DFT results

Task: estimate the revTPSS result for scandium orthotantalate in Cmc2₁, No. 36 (10 GPa).
Answer: theoretical bandgap energy 3.9 eV